Computed values

We ran ωB97M-V//ωB97X-D3(BJ) on the gas-phase dissociation SiFClBr⁻ → SiClBr + F⁻ (remark: not checked against measurements) and found that its ΔE_diss(0 K) is 4.16 eV.
We ran ωB97M-V//ωB97X-D3(BJ) on the gas-phase dissociation Fe(CO)(NO)⁺ → Fe(CO)⁺ + NO (remark: not checked against measurements; unsure, as CCSD(T) disagrees; a ground state's spin is unsure; spin-contaminated) and found that its ΔE_diss(0 K) is 1.47 eV.
When the gas-phase dissociation WCp2⁺ → WCp + Cp⁺ is calculated with ωB97M-V//ωB97X-D3(BJ) (remark: not checked against measurements; a ground state's spin is unsure; a structure keeps a stray imaginary mode), the ΔE_diss(0 K) is 8.64 eV.
We ran ωB97M-V//ωB97X-D3(BJ) on anion dissociation (GaCl(NH2)2⁻ → Ga(NH2)2 + Cl⁻, gas phase) (remark: not checked against measurements) and found that its ΔE_diss(0 K) is 1.39 eV.
We ran ωB97M-V//ωB97X-D3(BJ) on the gas-phase dissociation CoCp(CO)⁺ → Co(CO) + Cp⁺ (remark: not checked against measurements; unsure, as CCSD(T) disagrees; a ground state's spin is unsure; spin-contaminated) and found that its ΔE_diss(0 K) is 4.94 eV.
We ran ωB97M-V//ωB97X-D3(BJ) on anion dissociation (VS2⁻ → VS + S⁻, gas phase) (remark: not checked against measurements; unsure, as CCSD(T) disagrees) and found that its ΔE_diss(0 K) is 4.45 eV.
We ran ωB97M-V//ωB97X-D3(BJ) on the gas-phase reaction GaClBr⁻ → GaBr⁻ + Cl (remark: not checked against measurements) and found that its ΔE_diss(0 K) is 4.89 eV.
We ran ωB97M-V//ωB97X-D3(BJ) on SeCl(NH2)⁻(g, loosely bound complex) → Se(NH2)⁻(g) + Cl(g) (remark: not checked against measurements) and found that its ΔE_diss(0 K) is 3.00 eV.
When anion dissociation (SnF(NH2)⁻ → Sn(NH2) + F⁻, gas phase) is calculated with ωB97M-V//ωB97X-D3(BJ) (remark: not checked against measurements), the ΔE_diss(0 K) is 2.44 eV.
When the dissociation of Al(SiH3)⁺ into Al and SiH3⁺ in the gas phase is calculated with ωB97M-V//ωB97X-D3(BJ) (remark: not checked against measurements), the ΔE_diss(0 K) is 3.10 eV.
When the gas-phase reaction SiCl3(OAc)⁻ → SiCl3⁻ + OAc is calculated with ωB97M-V//ωB97X-D3(BJ) (remark: not checked against measurements), the ΔE_diss(0 K) is 2.58 eV.
When the splitting of SeO2(OH)⁺ in vacuum into neutral SeO2 and the OH cation is calculated with ωB97M-V//ωB97X-D3(BJ) (remark: not checked against measurements), the ΔE_diss(0 K) is 3.59 eV.
We ran ωB97M-V//ωB97X-D3(BJ) on the gas-phase dissociation GeH2(PMe3)⁺ → GeH(PMe3)⁺ + H (remark: not checked against measurements) and found that its ΔE_diss(0 K) is 2.18 eV.
When anion dissociation (WHCl5⁻ → WCl5 + H⁻, gas phase) is calculated with ωB97M-V//ωB97X-D3(BJ) (remark: not checked against measurements), the ΔE_diss(0 K) is 4.45 eV.
We ran ωB97M-V//ωB97X-D3(BJ) on the gas-phase dissociation HF⁺ → F + H⁺ (remark: not checked against measurements) and found that its ΔE_diss(0 K) is 3.33 eV.
We ran ωB97M-V//ωB97X-D3(BJ) on the gas-phase dissociation SnMe3(NHtBu)⁺ → SnMe2(NHtBu)⁺ + CH3 (remark: not checked against measurements) and found that its ΔE_diss(0 K) is 1.50 eV.
When anion dissociation (WSCl2⁻ → WCl2 + S⁻, gas phase) is calculated with ωB97M-V//ωB97X-D3(BJ) (remark: not checked against measurements; a ground state's spin is unsure), the ΔE_diss(0 K) is 5.43 eV.
We ran ωB97M-V//ωB97X-D3(BJ) on the unimolecular decomposition of the free ScF3 cation to F + ScF2⁺ (remark: not checked against measurements) and found that its ΔE_diss(0 K) is 0.77 eV.
When the gas-phase dissociation Si(nPr)(OMe)3⁺ → Si(OMe)3⁺ + nPr is calculated with ωB97M-V//ωB97X-D3(BJ) (remark: not checked against measurements), the ΔE_diss(0 K) is 1.10 eV.
When anion dissociation (AlOI⁻ → AlI + O⁻, gas phase) is calculated with ωB97M-V//ωB97X-D3(BJ) (remark: not checked against measurements), the ΔE_diss(0 K) is 4.59 eV.
When the gas-phase dissociation 1,2,4,5-C6H2F4⁺ → C6H2F3⁺ (SMILES Fc1[c]cc(F)c(F)c1) + F (parent molecule: 1,2,4,5-tetrafluorobenzene) is calculated with ωB97M-V//ωB97X-D3(BJ) (remark: not checked against measurements), the ΔE_diss(0 K) is 5.43 eV.
We ran ωB97M-V//ωB97X-D3(BJ) on the gas-phase dissociation AsH(NMe2)⁻ → AsH + NMe2⁻ (remark: not checked against measurements) and found that its ΔE_diss(0 K) is 2.80 eV.
When the gas-phase dissociation i-C3F7CN⁺ (much stretched) → (CF3)2CCN + F⁺ (parent molecule: heptafluoroisobutyronitrile) is calculated with ωB97M-V//ωB97X-D3(BJ) (remark: not checked against measurements; DFT may falsely share the charge between the ion's pieces), the ΔE_diss(0 K) is 9.25 eV.
When the gas-phase dissociation Hguan⁺ → (CH3)2CHNHC(N(CH3)2)NC(CH3)2 + H⁺ (parent molecule: N,N'-diisopropyl-N'',N''-dimethylguanidine) is calculated with ωB97M-V//ωB97X-D3(BJ) (remark: not checked against measurements), the ΔE_diss(0 K) is 10.07 eV.
When the gas-phase dissociation SnMeF3⁺ → SnMeF2⁺ + F is calculated with ωB97M-V//ωB97X-D3(BJ) (remark: not checked against measurements), the ΔE_diss(0 K) is 1.68 eV.
We ran ωB97M-V//ωB97X-D3(BJ) on the gas-phase reaction CdCl2⁻ → CdCl⁻ + Cl (remark: not checked against measurements) and found that its ΔE_diss(0 K) is 3.15 eV.
When anion dissociation (SnCl2(OH)⁻ → SnCl(OH) + Cl⁻, gas phase) is calculated with ωB97M-V//ωB97X-D3(BJ) (remark: not checked against measurements), the ΔE_diss(0 K) is 2.01 eV.
We ran ωB97M-V//ωB97X-D3(BJ) on the gas-phase dissociation MoO2⁺ → MoO⁺ + O (remark: not checked against measurements; a ground state's spin is unsure) and found that its ΔE_diss(0 K) is 5.15 eV.
We ran ωB97M-V//ωB97X-D3(BJ) on the gas-phase dissociation BO(OH)⁺ → B(OH)⁺ + O (remark: not checked against measurements) and found that its ΔE_diss(0 K) is 5.52 eV.
When the gas-phase dissociation AlMe2(SMe)⁺ → AlMe(SMe) + CH3⁺ is calculated with ωB97M-V//ωB97X-D3(BJ) (remark: not checked against measurements), the ΔE_diss(0 K) is 4.77 eV.
We ran ωB97M-V//ωB97X-D3(BJ) on the gas-phase dissociation ZnMe(OPh)⁻ → ZnMe⁻ + OPh (remark: not checked against measurements) and found that its ΔE_diss(0 K) is 2.59 eV.
When anion dissociation (SiCl2Br⁻ → SiClBr + Cl⁻, gas phase) is calculated with ωB97M-V//ωB97X-D3(BJ) (remark: not checked against measurements), the ΔE_diss(0 K) is 2.24 eV.